At the PET-OMat-S (machine-learned potential) level, a neutral cobalt monovacancy in Co1 Ni1 Si4 (R-3m) (24-atom cell, from the pure elements) shows a defect formation enthalpy ΔH_f of 3.0 eV.